Simulation summary

| Formula | System | Theory | Remark | Result |
|---|---|---|---|---|
| bixbyite indium sesquioxide | nitrogen atom occupying an oxygen lattice site complexed with an indium monovacancy, in its lowest form at each charge | HSE | the supercell may bias an open shell's anisotropy; not checked against measurements | lowest principal elastic dipole moment at charge 0 (positive sign: defect expands the lattice) -1.9 eV; second-largest principal component of the elastic dipole tensor for charge state 0 (positive if the defect expands the lattice) 5.7 eV; maximum eigenvalue of the elastic dipole tensor Pij for q = 0 (positive = expansive) 6.5 eV |
| aqueous-phase [MoCl₆]− | octahedral, doublet | ωB97M-V/SMD//B3LYP-D4 with no outer waters | - | E_HOMO -9.692 eV; LUMO energy (may be a diffuse state) -3.016 eV; implicit-solvent free energy of solvation -162.2 kJ/mol; dipole moment about the center of mass 0.00 D |
| Si-O bond-breaking step for hydridosilsesquioxane (cluster model SiH₃-OSiH₃) reacting with OH⁻ in water | 3 further explicit waters, etchant at 1 mol/L, associative path | ωB97M-V/SMD//B3LYP-D4 | this method missed its lab check | relative Gibbs energy of the pre-reactive complex (25 °C, separated reactants as zero) 37.3 kJ/mol; ΔG of the adduct intermediate with respect to the separate reactants at 25 °C 4.8 kJ/mol; ΔG of TS2 vs. separated reactants (Si–O cleavage, 25 °C) 21.6 kJ/mol; product-complex free energy at 25 °C, referenced to the free reactants -6.1 kJ/mol |
| amorphous phase of AlN | reaction Al-N + NH3 → Al-NH2 + H-N of one molecule with one Al-N bond, at one 1.86 Å bond picked for a low product, with the attacked Al bonded to 4 N, and the leaving N to 4 Al at angles of 94°, 101° and 139° to the bond | r²SCAN+rVV10 | barely checked against measurements; a learned potential made the glass; other bonds change too; probably about 0.2 eV too low, to judge by coupled cluster on molecules; the search is unsure in glasses with a metal; the attacked bond doesn't fully break; includes a lasting rearrangement of the glass | transition-state energy relative to the gas-phase molecule and pristine glass 0.71 eV |
| gaseous BF2(OH2) | name: aquadifluoroboron | ωB97M-V without VV10//ωB97X-D3(BJ) | not checked against measurements | orientationally averaged static electronic polarizability 4.96 Å^3 |
| the second intermediate in the aqueous cleavage of the Si-N bond of Si(OSiH3)2(NH2)-NHSiH3 (a cluster model of silicon oxynitride) by HF2⁻ | 3 further explicit waters, etchant at 1 mol/L, associative path; at this point: adduct | B3LYP-D4/C-PCM | - | internuclear distance of the scissile Si–N bond to the leaving group 1.799 Å |
| (0001) face of α-quartz (SiO₂) carrying 9.7 geminal silanol groups per square nanometre | ordered monolayer of the aminosilane C15H35NOSi (O-H* + R-SiMe2(NMe2) → O-SiMe2R* + HNMe2, R = 11-hydroxyundecyl), 2.44 molecules per nm², 2 per cell | optB88-vdW on rev-vdW-DF2 geometries | not checked against measurements | average reaction energy per adsorbate (uncoated surface and gas as reference, negative = favourable) -1.76 eV |
| a-InGaZnO₄ model prepared by cooling at 3 K/ps | O atom (bonded to 2 In, 1 Ga and 1 Zn; 3.42 Å from the defect) at an O vacancy (charge 0; the missing O was bonded to 1 Ga and 2 Zn; nearest metals Ga at 1.4 Å, Zn at 1.8 Å, Zn at 1.9 Å, Ga at 2.9 Å and Ga at 3.0 Å) | HSE06 on r²SCAN geometries | such values missed their lab check; a learned potential made the glass | ¹⁷O C_Q 1.57 MHz |
| reaction HfCl₂(OH)(g) + e⁻ → HfCl(OH)⁺(g) + Cl⁻(g) + e⁻ | - | ωB97M-V//ωB97X-D3(BJ) | not checked against measurements | 0 K thermochemical limit for the reaction 8.63 eV |
| surface step WCl₆* + H* ⟶ WCl₅* + HCl* on tetragonal WSi₂(112) terminated by Si | - | RPBE//rev-vdW-DF2 | only an estimate, as no saddle converged | activation barrier with respect to the separately adsorbed reactants 1.22 eV |
| Si(001)-(2×1) with SB steps having rebonded edges and H passivation away from the reaction site | reaction SiHCl3(g) → SiCl3* + H* (dissociative adsorption) at the two atoms of the upper terrace's last dimer (bare Si and bare Si), 4.73 nm² cell | r²SCAN+rVV10 | - | change in activation energy on including ZPE, with the adsorbed state as the initial state -0.02 eV; ZPE contribution to the saddle-point energy relative to the separated reactants -0.02 eV; zero-point energy correction to the adsorption energy before reaction 0.00 eV; zero-point energy correction to the reaction energy from the separated reactants to the product 0.01 eV |
| amorphous phase of TiO₂ | reaction Ti-O + H2O → Ti-OH + H-O of one molecule with one Ti-O bond, at one 2.02 Å bond picked as typical, with the attacked Ti bonded to 6 O, and the leaving O to 3 Ti at angles of 101° and 138° to the bond | transition-state theory on r²SCAN+rVV10 | not checked against measurements; a learned potential made the glass; other bonds change too; the search is unsure in glasses with a metal; rough, as the saddle's unstable mode wasn't resolved; the attacked bond doesn't fully break; a higher saddle may lie on the way; no tunnelling or back reaction | reaction rate per bond at 400 °C in equilibrium with a gas reservoir at 1 bar (log10 of the value in s⁻¹) -6.6; reaction rate per bond at 900 °C in equilibrium with a gas reservoir at 1 bar (log10 of the value in s⁻¹) -1.9 |
| perovskite cell of 4 SrTiO₃ units with co-substitution of 1 Ti by Nb and 1 O by N | lowest arrangement found, stress-free, space group P4, pseudocubic axes a ≤ b ≤ c | LDA | the same calculation in PBEsol on the r2SCAN+rVV10 structure missed its lab check | electronic dielectric constant along a 6.32; ion-clamped dielectric constant along b 6.32; high-frequency dielectric constant along c 6.74 |
| exit-channel complex of the gas-phase CH₃CH₂OH + Si(OCH₃)(OSiH₃)₃ → Si(OH)(OSiH₃)₃ + CH₃CH₂OCH₃ reaction | singlet; second reactant: a molecular model of a methoxy group; surface modeled: silica | ωB97M-V//ωB97X-D3(BJ) | not checked against measurements | ΔH(298 K) relative to separated reactants -54.0 kJ/mol |
| conversion of adsorbed CHCHCO and adsorbed oxygen into adsorbed CCHCO and adsorbed OH on Rh(111) | - | rev-vdW-DF2 | - | carbon-hydrogen distance in the activated complex (bond being broken) 1.45 Å; hydrogen-oxygen distance in the activated complex (bond being formed) 1.24 Å; modulus of the imaginary harmonic frequency of the transition structure on a rigid slab 1681 cm-1; net charge on the adsorbate at the saddle point (Bader partitioning) -1.23 e; ZPE correction to the forward barrier -0.16 eV |
| amorphous indium gallium zinc oxide with an atomic ratio of In:Ga:Zn = 2:2:1 | In atom (neighbours O at 2.12, 2.14, 2.22, 2.23, 2.24 and 2.29 Å; nearest metal Ga at 3.03 Å; 3.29 Å from the defect) at interstitial H (charge +1; as a hydroxyl; nearest metals Ga at 2.4 Å, In at 2.5 Å, Ga at 2.7 Å, Ga at 2.8 Å and In at 3.2 Å) | HSE06 ΔSCF on r²SCAN geometries | not checked against measurements; a learned potential made the glass; without the cell's charged background, about 0.2 eV higher per unit of positive charge | In 3d core-level binding energy shift relative to the In average in the defect-free film -0.19 eV |